DFT results

Compound & Space group & Functional & Result \\
\hline
Al$_2$Rh$_2$Y & P4/nmm & r2SCAN meta-GGA & atomic volume 17.7 Å³/atom \\
Cu$_6$PdGe$_2$ & Immm & r2SCAN meta-GGA & resistivity × MFP, worst axis 29.9 ×10⁻¹⁶ Ω m² \\
CuAgBaSe$_2$ & Cmme & r2SCAN + SOC & magnitude of the valence-band spin splitting 0.00 meV; valence-band spin-splitting constant 0.00 eV Å; conduction-band spin splitting 0.00 meV; spin-splitting coefficient α$_{CB}$ 0.00 eV Å \\
ZnBa$_2$F$_6$ & Cmce & r2SCAN meta-GGA & magnitude of e²qQ/h at the Zn site 18.6 MHz; highest Zn NQR frequency 5.57 MHz \\